Computed values

Compound  Symmetry  Case  Theory  Result
monoclinic AlBiS₂  P2/c, No. 13  -  PBEsol  formation energy per atom -0.81 eV/atom
monoclinic Li₃Cu₇  C2/m, No. 12  lattice fixed to that of Au₃Cu₇  PBEsol  calculated band gap E_g 0.00 eV